DFT results

1. fluorite-type cobalt disilicide [No. 225], Pd_Co, 1 out of 8: SevenNet-0 (machine-learned potential) substitution energy 0.7 eV